Cs2RbRh3F12 (space group R-3m, No. 166); r2SCAN meta-GGA; nearest neighbours (Rh–F) 1.96 Å; nearest neighbours (Rb–F) 2.77 Å; nearest neighbours (Cs–F) 2.91 Å
Pd7InSb2 (space group I4/mmm, No. 139); r2SCAN meta-GGA; nearest neighbours (Pd–Sb) 2.65 Å; nearest neighbours (Pd–In) 2.83 Å; nearest neighbours (Pd–Pd) 2.83 Å
CoNiRh2 (space group P4/mmm, No. 123); r2SCAN meta-GGA; nearest neighbours (Co–Rh) 2.58 Å; nearest neighbours (Ni–Rh) 2.58 Å
Li3Ni2CoO6 (space group C2/m); r²SCAN+U; nearest neighbours (Ni–O) 1.90 Å; nearest neighbours (Co–O) 1.91 Å; nearest neighbours (Li–O) 1.99 Å
La5As4Te (space group Immm, No. 71); r²SCAN+rVV10; nearest neighbours (La–As) 3.00 Å; nearest neighbours (La–Te) 3.12 Å
La3Pd2Al7 (space group R-3m, No. 166); r2SCAN meta-GGA; nearest neighbours (Pd–Al) 2.58 Å; nearest neighbours (Al–Al) 2.76 Å; nearest neighbours (La–Pd) 3.26 Å; nearest neighbours (La–Al) 3.31 Å
BaAg2AuZn (space group Imm2, No. 44); r2SCAN meta-GGA; nearest neighbours (Ag–Ag) 2.70 Å; nearest neighbours (Au–Zn) 2.70 Å; nearest neighbours (Ba–Au) 3.51 Å
Ba3Cu2As4 (space group C2/m, No. 12); r²SCAN+rVV10; nearest neighbours (Cu–As) 2.37 Å; nearest neighbours (Ba–As) 3.26 Å
CsCdAsS3 (space group P21/c, No. 14); r²SCAN+rVV10; nearest neighbours (As–S) 2.23 Å; nearest neighbours (Cd–S) 2.52 Å; nearest neighbours (Cs–S) 3.51 Å
BaYCuTe2S (space group Cmcm, No. 63); r²SCAN+rVV10; nearest neighbours (Cu–S) 2.44 Å; nearest neighbours (Cu–Te) 2.63 Å; nearest neighbours (Y–S) 2.78 Å; nearest neighbours (Ba–S) 3.22 Å
Ti4Rh2Zn3 (space group C2/m, No. 12); r2SCAN meta-GGA; nearest neighbours (Ti–Rh) 2.47 Å; nearest neighbours (Ti–Zn) 2.67 Å; nearest neighbours (Rh–Zn) 2.71 Å
Ac2CdMnO6 (space group C2/m); r²SCAN+U; nearest neighbours (Mn–O) 1.91 Å; nearest neighbours (Cd–O) 2.24 Å; nearest neighbours (Ac–O) 2.50 Å
La2Pd4Ga3 (space group Cmce, No. 64); r2SCAN meta-GGA; nearest neighbours (Pd–Ga) 2.59 Å; nearest neighbours (La–Pd) 2.96 Å
MgCuBi (space group P63mc, No. 186); r2SCAN meta-GGA; nearest neighbours (Mg–Cu) 2.72 Å; nearest neighbours (Cu–Bi) 2.74 Å
Na2LiIrH6 (space group P-3m1, No. 164); r2SCAN meta-GGA; nearest neighbours (Ir–H) 1.67 Å; nearest neighbours (Li–H) 2.02 Å; nearest neighbours (Na–H) 2.38 Å
CaRu3B2 (space group P6/mmm, No. 191); r2SCAN meta-GGA; nearest neighbours (Ru–B) 2.18 Å; nearest neighbours (Ca–Ca) 2.93 Å
Sr3Rh7Si2 (space group R-3m); r2SCAN meta-GGA; nearest neighbours (Rh–Si) 2.37 Å; nearest neighbours (Rh–Rh) 2.74 Å; nearest neighbours (Sr–Rh) 3.24 Å; nearest neighbours (Sr–Si) 3.24 Å
Mg3Ag2Au4 (space group C2/c, No. 15); r2SCAN meta-GGA; nearest neighbours (Mg–Au) 2.74 Å; nearest neighbours (Ag–Au) 2.81 Å
CsYCdI6 (space group P312, No. 149); r²SCAN+rVV10; nearest neighbours (Cd–I) 3.00 Å; nearest neighbours (Y–I) 3.03 Å; nearest neighbours (Cs–I) 3.77 Å
MgCl2·10H2O (space group C2/m, No. 12); r²SCAN+rVV10; nearest neighbours (O–H) 0.97 Å; nearest neighbours (Mg–O) 2.06 Å; nearest neighbours (H–Cl) 2.10 Å
C13H9I4N (space group P-1, No. 2); r²SCAN+rVV10; nearest neighbours (C–H) 1.08 Å; nearest neighbours (C–C) 1.35 Å; nearest neighbours (C–N) 1.36 Å; nearest neighbours (C–I) 2.09 Å; nearest neighbours (I–I) 2.89 Å
Zr3Pt2CuAl3 (space group P-62m, No. 189); r2SCAN meta-GGA; nearest neighbours (Cu–Al) 2.52 Å; nearest neighbours (Pt–Al) 2.68 Å; nearest neighbours (Zr–Pt) 2.82 Å
Rh2Pt9Ag (space group P4/mmm, No. 123); r2SCAN meta-GGA; nearest neighbours (Pt–Pt) 2.75 Å; nearest neighbours (Rh–Pt) 2.75 Å; nearest neighbours (Pt–Ag) 2.78 Å
Na3In3HfS8 (space group R-3m, No. 166); r2SCAN meta-GGA; nearest neighbours (Hf–S) 2.57 Å; nearest neighbours (In–S) 2.61 Å; nearest neighbours (Na–S) 2.87 Å